* HCOOH* → COOH* + H* on Mo(110) precovered with 10.7 O/nm², simulation cell of 1.12 nm² in the surface plane: rev-vdW-DF2 (remark: not checked against measurements; the layer rearranges into a lower form than its reference; the layer has a lower arrangement that the search missed) reaction energy (each species adsorbed separately) -0.67 eV
* amorphous SiO2 with a surface OH density of 4.1 nm⁻², etch step (*O)3SiF + CHF3(g) → (*O)2SiF2 + *OCHF2 (CHF3 breaking the Si-O back bond), Si center, neighbors before reaction F (1.58 Å), O (1.60 Å), O (1.61 Å) and O (1.63 Å), scission of the 1.63 Å bond, 1.45 nm² cell: r²SCAN+rVV10 (remark: one patch of a glass that a learned potential made; one site of one small amorphous model; the reference surface relaxed to a lower form; the saddle may be that of another motion; the surface is metastable, as it has a lower form; so low a frequency is only rough) lower bound on the transition state's imaginary frequency 57 cm-1
* the aqueous cleavage of the Ge-Ge bond of Ge(GeH3)(OH)2-GeH3 (a cluster model of germanium) by HF with H3O⁺, 3 further explicit waters, etchant at 1 mol/L, its parts already together, associative path: r²SCAN-D4/SMD//B3LYP-D4 (remark: this method missed its lab check; in ωB97M-V/SMD it lies below a neighboring minimum, so is no barrier from that side) Gibbs energy of the third transition state relative to the separated reactants (2 H transfers, 25 °C) 119.1 kJ/mol
* AlN (P63mc), perfect basal screw dislocation, Burgers vector 1/3⟨11-20⟩, line along ⟨11-20⟩, core structure: glide set, reconstructed with a double period, dipole array with cores 15 Å apart: dielectric-dependent r²SCAN hybrid on r²SCAN geometries (remark: the same calculation in r2SCAN missed its lab check) core energy above that of the lowest structure in r2SCAN 0.478 eV/Å
* single Fe atom on a pristine 2D GaSe sheet, one monolayer thick and freestanding: rev-vdW-DF2 on r²SCAN+rVV10 geometries (remark: not checked against measurements) barrier to pass through the sheet from its deepest site 2.40 eV
* gaseous Ru(CO)4(thf), name: tetracarbonyl(tetrahydrofuran)ruthenium: binary-encounter-Bethe (BEB) theory on Hartree-Fock orbitals with an ωB97M-V threshold (remark: not checked against measurements; Hartree-Fock's electronic state may differ from DFT's) electron-impact ionization rate coefficient (Maxwellian electrons, kT = 2 eV) 8.2e-16 m³/s, electron-impact ionization rate coefficient (Maxwellian electrons, kT = 3 eV) 5e-15 m³/s, electron-impact ionization rate coefficient (Maxwellian electrons, kT = 5 eV) 2.9e-14 m³/s, electron-impact ionization rate coefficient (Maxwellian electrons, kT = 10 eV) 1.5e-13 m³/s
* a-InGaZnO4, 96 O atoms, quenched, defect-free, sample ID 3: r2SCAN (remark: not checked against measurements; a learned potential made the glass) standard deviation over atoms of the initial-state O 1s shift 0.35 eV, lowest initial-state O 1s binding-energy shift (relative to their mean) -0.73 eV, highest initial-state O 1s binding-energy shift (relative to their mean) 1.00 eV
* hydrogenated amorphous silicon (a-Si:H) containing 10% hydrogen (H12Si108 supercell), one H2 molecule: transition-state theory on r²SCAN+rVV10 (remark: not checked against measurements; a learned potential made the glass; for the intact gas, which may also react with the glass; uncertain by an order of magnitude or more; a real film may be far more permeable; in some cells the gas only turns or shifts at the saddle, or the barrier is only a lower bound for its path) log10 of the permeability in mol/(m s Pa) (dilute gas, 25 °C, median over 5 cells) -37.6, log10 of the permeability in mol/(m s Pa) (dilute gas, 200 °C, median over 5 cells) -28.4, log10 of the permeability in mol/(m s Pa) (dilute gas, 400 °C, median over 5 cells) -23.7
* bare monoclinic-phase ZrO2 (-111) substrate, surface O atom (bonded to 2 Zr, and to C of the adsorbate; 0.1 Å above the adsorbate-free surface's top heavy atom) beside intact adsorbed Mo(CO)6, adsorbate coverage of 0.75 per nm²: r²SCAN ΔSCF on r²SCAN+rVV10 geometries (remark: its lab check passed, but had no case like this) core-level O 1s binding energy (from the vacuum level of the adsorbate-free surface, calibrated to one measured line) 536.44 eV, core-level O 1s binding-energy shift (relative to the substrate's own line) 1.29 eV, initial-state part of the O 1s shift (relative to the substrate's own line) 0.70 eV, final-state (screening) part of the O 1s shift (relative to the substrate's own line) 0.59 eV
* OH- and NH-terminated β-Si3N4(0001) (6.0 OH/nm², 6.0 NH/nm²), dicarbonyl(cyclopentadienyl)(ethyl)ruthenium adsorbed, lateral cell area: 1.50 nm²: r²SCAN+rVV10 (remark: not checked against measurements; the slab has a lower form) molecular adsorption energy (negative if bound) -0.74 eV
* freestanding (011)-oriented HfO2 thin film 8 cation layers thick, cut from the ferroelectric orthorhombic Pca2_1 phase, polar axis ∥ c, 1 (3 O → 2 N)/37 Å² per face: r²SCAN+rVV10 (remark: not checked against measurements) mean bond length of N bound to 4 cations (inside the film) 2.13 Å, mean Bader charge of N bound to 4 cations (inside the film) -1.69 e
* rhombohedral MoS2, Na_Mo: r²SCAN+rVV10 with HSE06 band edges zero phonon line (hole capture at charge -2) 0.86 eV, relaxation energy (hole capture at charge -2) 0.04 eV, emission width at 300 K (hole capture at charge -2) 0.11 eV
* single Ir adatom at an A-type step on Ir(111) with Al in every other edge site: r²SCAN+rVV10 (remark: the adatom is metastable, as it's lower once it enters or rearranges the surface; the added element's arrangement is assumed) energy at the step's foot relative to the terrace -1.799 eV
* otherwise H-covered Si(001)-2×1, reaction SiH2Cl* + H* → SiH2* + HCl(g) (elimination from an adsorbed fragment; the group's Cl leaves with the other site's H) at the two atoms of one dimer (Ge-SiH2Cl and Ge-H), 2.36 nm² cell: r²SCAN+rVV10 (remark: not checked against measurements; the path's product lies well above the lowest) reaction energy (to the separated products) 2.87 eV, reaction energy (to the adsorbed products, before desorption) 2.60 eV, desorption energy of the gaseous product 0.27 eV
* Cl-covered Si(110), reaction AsH3(g) + Cl* → AsH2* + HCl(g) (exchange with a surface group; the two bonds swap partners) at a surface Si atom, 1.25 nm² cell: rev-vdW-DF2//r²SCAN+rVV10 (remark: not checked against measurements; includes a rearrangement after desorption; includes the strain of a crowded layer) overall barrier (largest rise from any state to a later one, desorption included) 3.10 eV
* surface step CHCHCHCHCHC(ads) → CHCCHCHCHC(ads) + H(ads) on CsCl-structured RuSi(110) with mixed Ru/Si termination: rev-vdW-DF2 (remark: the barrier may be too low, as DFT didn't follow the whole path) C-H distance in the transition state (breaking bond) 1.63 Å, magnitude of the transition state's imaginary frequency (rigid slab) 706 cm-1, net Bader charge on the adsorbate in the transition state -1.77 e, zero-point correction to the forward barrier -0.13 eV